Compound, System, Theory, Remark, Shortest N–Ga bond length [Å], Length of the longest nitrogen–gallium bond [Å], Distance from surface N to the bonded Si atom of the adsorbate [Å]
clean GaN(10-10) surface, "surface N atom (bonded to 3 Ga, and to Si of the adsorbate; 0.1 Å above the adsorbate-free surface's top heavy atom) beside reacted SiH(NMe2)3 (split into C4H13N2Si (on Ga and N) and C2H6N (on Ga)), at a coverage of 1.01/nm²", r²SCAN+rVV10, other products may be lower, 1.97, 2.02, 1.75